DFT results

[PBEsol at r2SCAN's lattice] m-HfO2, B_i center, charge -1, C1 symmetry, local vibrational mode: the only one, mainly a stretch of O-B (remark: its lab check passed, but had no case like this): harmonic vibrational frequency = 1076 cm^-1
[ωB97X-D3(BJ)] gaseous GaFBr2⁺, doublet, cation of: dibromofluorogallium: vibrational wavenumber in the harmonic approximation (mode 1 out of 6, lowest first) = 107 cm^-1, vibrational wavenumber in the harmonic approximation (mode 2 out of 6, lowest first) = 120 cm^-1, vibrational wavenumber in the harmonic approximation (mode 3 out of 6, lowest first) = 128 cm^-1, vibrational wavenumber in the harmonic approximation (mode 4 out of 6, lowest first) = 238 cm^-1, vibrational wavenumber in the harmonic approximation (mode 5 out of 6, lowest first) = 314 cm^-1, vibrational wavenumber in the harmonic approximation (mode 6 out of 6, lowest first) = 799 cm^-1